Computed values

The reaction [C4H7O2]* + HfCl4 → Cl* + [C4H7O2]HfCl3* at a full inhibitor layer of butanoic acid (bound by nPrCOOH + OH* → C4H7O2* + H2O; 5.0 per nm²) on a-HfO2 slab with 6.7 surface OH per nm² (1.19 nm² cell, gas at 10 Pa) was studied in transition-state theory on optB88-vdW//r2SCAN+rVV10 (remark: not checked against measurements; a higher saddle may lie on the way; an unconfirmed saddle; in the adsorbed product the ligand only bridges to the surface; one patch of a glass that a learned potential made; the product can fall back, so it assumes a further step that takes 1 s; with estimated vibrations), where its common logarithm of the net per-site reaction rate in s⁻¹ at 150 °C, competition from other reactions ignored equals -11.8, its common logarithm of the net per-site reaction rate in s⁻¹ at 250 °C, competition from other reactions ignored equals -12.2 and its common logarithm of the net per-site reaction rate in s⁻¹ at 350 °C, competition from other reactions ignored equals -12.3.

The reaction Ru(tmm)(CO)3 → Ru(tmm)(CO)2* + CO* (Ru(tmm)(CO)3 = tricarbonyl(trimethylenemethane)ruthenium) at a full inhibitor layer of methanesulfonic acid (bound by MeSO3H → CH3SO3* + ½ H2; 5.6 per nm²), less one molecule per cell, on clean TiN(100) surface (1.78 nm² cell, gas at 10 Pa) was studied in transition-state theory on rev-vdW-DF2//r2SCAN+rVV10 (remark: not checked against measurements; its electronic state is in doubt; the product can fall back, so it assumes a further step that takes 1 s; with estimated vibrations), where its common logarithm of the net per-site reaction rate in s⁻¹ at 150 °C, competition from other reactions ignored equals -17.7, its common logarithm of the net per-site reaction rate in s⁻¹ at 250 °C, competition from other reactions ignored equals -16.9 and its common logarithm of the net per-site reaction rate in s⁻¹ at 350 °C, competition from other reactions ignored equals -16.3.